r²SCAN+SOC run on Zr2TiHfN in Pmmm finished: V/N = 17 Å³/atom